According to r2SCAN+U, the (10-1) face of BaV4O9 [No. 13] (O-terminated, with O beneath, from the bulk band edges) has an ionization potential of 5.77 eV.